Calculated properties

beta-Si3N4, C at the Si position (C_{Si}) | r2SCAN with HSE06 band edges | zero phonon line (hole capture at charge -1) 4.22 eV | relaxation energy (hole capture at charge -1) 1.43 eV | mean phonon energy (hole capture at charge -1) 66 meV | lower bound on the Huang Rhys factor (hole capture at charge -1) 21.6 | classical barrier to nonradiative capture (hole capture at charge -1) 1.36 eV | emission peak if radiative (hole capture at charge -1) 2.79 eV